Crystal, Space group, System, Theory, Remark, Result, experiment
copper(II) metasilicate, Cm, -, PBE+D3, -, electronic DOS in a window of about ±0.4 eV centered on the Fermi energy 0.412 states/eV per atom; spin polarization near EF -43.70 %; maximum spin magnetic moment on a single atom 0.505 Bohr magnetons, -
K2MoO6Ru, P4/mmm, "neutral V_{K} defect, 30-atom simulation cell", DFT (PBE), -, electronic DOS in a window of about ±0.4 eV centered on the Fermi energy 0.342 states/eV per atom, -
Pt3S2Se4, P3m1, -, optB88-vdW, -, electronic DOS in a window of about ±0.4 eV centered on the Fermi energy 0.207 states/eV per atom, -
lautite (CuAsS), Pnma, "neutral S vacancy, 24-atom cell", DFT (PBEsol), -, electronic DOS in a window of about ±0.4 eV centered on the Fermi energy 0.111 states/eV per atom, -
FeLiP, P4/nmm, "Co_{Fe} defect, on 1 of 8 sublattice sites", DFT-LDA, -, electronic DOS in a window of about ±0.4 eV centered on the Fermi energy 0.459 states/eV per atom, -
MoNbSe4, Cm, -, GFN1-xTB (tight binding), -, electronic DOS in a window of about ±0.4 eV centered on the Fermi energy 0.691 states/eV per atom, -
PtPdGeSi, Pmn21, -, DFT (PBE), -, electronic DOS in a window of about ±0.4 eV centered on the Fermi energy 0.277 states/eV per atom, -
ordered Hf0.2Zr0.4Ti0.4N, Cm, "B_{N} defect (next to 1 Hf, 1 Ti and 4 Zr), on 1 of 15 sublattice sites", r2SCAN+D3(BJ)-ATM, -, electronic DOS in a window of about ±0.4 eV centered on the Fermi energy 0.356 states/eV per atom, -
TiW7, Cmmm, -, DFT (PBEsol), -, electronic DOS in a window of about ±0.4 eV centered on the Fermi energy 0.587 states/eV per atom, -
niobium disilicide, P3_112, -, DFT (r2SCAN), -, electronic DOS in a window of about ±0.4 eV centered on the Fermi energy 0.308 states/eV per atom, -
Ni5Zr, F-43m, "neutral V_{Zr} defect, 24-atom simulation cell", optB88-vdW, doubtful, electronic DOS in a window of about ±0.4 eV centered on the Fermi energy 1.335 states/eV per atom, -
NiPtSi2Ti2, Pmn2_1, -, DFT (PBEsol), -, electronic DOS in a window of about ±0.4 eV centered on the Fermi energy 0.476 states/eV per atom, -
PtPd5Si3, Amm2, "neutral Pd-on-Si antisite (next to 8 Pd and 1 Pt), 36-atom cell", DFT (PBEsol), -, electronic DOS in a window of about ±0.4 eV centered on the Fermi energy 0.345 states/eV per atom, -
GaMg6Sb, Pmm2, "neutral V_{Mg} defect (site 4 of 4), 32-atom simulation cell", DFT (r2SCAN), -, electronic DOS in a window of about ±0.4 eV centered on the Fermi energy 0.417 states/eV per atom, -
GeSiTi, F222, "Zn_{Ge} defect, on 1 of 12 sublattice sites", r2SCAN+D3(BJ)-ATM, -, electronic DOS in a window of about ±0.4 eV centered on the Fermi energy 0.390 states/eV per atom, -
gamma′-AlPt3, -, "Fe_{Al} defect, on 1 of 8 sublattice sites", DFT (PBE), -, electronic DOS in a window of about ±0.4 eV centered on the Fermi energy 0.634 states/eV per atom; spin polarization near EF 0.13 %; net magnetic moment of the simulation cell (spin only) 4.745 Bohr magnetons; maximum spin magnetic moment on a single atom 3.431 Bohr magnetons, -
Ge5As3, Pm-3m, "neutral Ge vacancy (next to 6 Ge), 32-atom cell", DFT (PBE), -, electronic DOS in a window of about ±0.4 eV centered on the Fermi energy 0.442 states/eV per atom, -
C3NbTaTi, Imm2, "neutral Nb_{Ti} defect, 30-atom simulation cell", vdW-DF-cx, -, electronic DOS in a window of about ±0.4 eV centered on the Fermi energy 0.317 states/eV per atom, -
MgCu2-type Ni2Y, -, "Rh_{Ni} defect, on 1 of 16 sublattice sites", DFT (PBE), -, electronic DOS in a window of about ±0.4 eV centered on the Fermi energy 0.741 states/eV per atom, -
cobalt(II) orthosilicate, Fd-3m, -, DFT (PBE), -, electronic DOS in a window of about ±0.4 eV centered on the Fermi energy 0.596 states/eV per atom; spin polarization near EF -97.96 %; maximum spin magnetic moment on a single atom 2.593 Bohr magnetons, "Co2SiO4 (orthorhombic, Pnma): ordered moment 3.3 μB (for Co, 4.2 K)"
ordered Hf0.5Zr0.5N, P3m1, "Ta_{Zr} defect (site 3 of 4), doped with 25% tantalum", DFT (PBEsol), -, electronic DOS in a window of about ±0.4 eV centered on the Fermi energy 0.250 states/eV per atom, -
Ca2CdGe, Fmmm, -, AM05, -, electronic DOS in a window of about ±0.4 eV centered on the Fermi energy 0.401 states/eV per atom, -
ordered Cs0.5Rb0.5W2O6, F-43m, -, DFT (PBE), -, electronic DOS in a window of about ±0.4 eV centered on the Fermi energy 0.502 states/eV per atom, -
Re2C, P63/mmc, -, DFT (PBE), -, electronic DOS in a window of about ±0.4 eV centered on the Fermi energy 0.264 states/eV per atom, -
SSeZr, P6_3mc, "P_{S} defect, on 1 of 8 sublattice sites", GFN1-xTB (tight binding), doubtful: it relaxed to a cell whose proportions differ from the given one's by over 8%, electronic DOS in a window of about ±0.4 eV centered on the Fermi energy 0.575 states/eV per atom, -
BaNbS3, P6_3/mmc, -, vdW-DF, doubtful, electronic DOS in a window of about ±0.4 eV centered on the Fermi energy 0.300 states/eV per atom, -
C7Ta6Zr, R-3m, "Mo_{Ta} defect (site 1 of 3), doped with 16.7% molybdenum", DFT (PBEsol), -, electronic DOS in a window of about ±0.4 eV centered on the Fermi energy 0.329 states/eV per atom, -
AsIW, Pm, "Nb_{W} defect (next to 1 As, 5 I and 2 W), doped with 25% niobium", rev-vdW-DF2, -, electronic DOS in a window of about ±0.4 eV centered on the Fermi energy 0.464 states/eV per atom, -
Hf2Nb3WN6, P3m1, "Ta substituting for Nb (site 1 of 3), 8.33% Ta", DFT (PBE), -, electronic DOS in a window of about ±0.4 eV centered on the Fermi energy 0.320 states/eV per atom, -
C3NbTa2, P-3m1, "neutral V_{C} defect (next to 6 Ta), 24-atom simulation cell", r2SCAN+SOC, -, electronic DOS in a window of about ±0.4 eV centered on the Fermi energy 0.352 states/eV per atom, -
Co4NiSi10, C2/m, "neutral Si vacancy (site 3 of 5), 45-atom cell", DFT (PBE), -, electronic DOS in a window of about ±0.4 eV centered on the Fermi energy 0.329 states/eV per atom, -
ordered Si0.5Ge0.375Sn0.125, P3m1, -, DFT (PBEsol), -, electronic DOS in a window of about ±0.4 eV centered on the Fermi energy 0.085 states/eV per atom, -